β-Si₃N₄, Ge-on-Si substitution neighboring the N vacancy, N site in a shell of 3 Si, mean radius 1.74 Å, charge states +1 and 0 with net moments of 0 μB and 1 μB respectively, the 0 state being metastable
functional: HSE06
remark: such values missed their lab check
lattice relaxation energy in charge state +1, starting from the relaxed structure of charge state 0: 0.84 eV
S_HR in charge state +1, from the geometry of charge state 0: 19
effective phonon energy at charge +1, +1/0 configuration coordinate: 36 meV
lattice relaxation energy in charge state 0, starting from the relaxed structure of charge state +1: 0.84 eV
S_HR in charge state 0, from the geometry of charge state +1: 19
effective phonon energy at charge 0, +1/0 configuration coordinate: 36 meV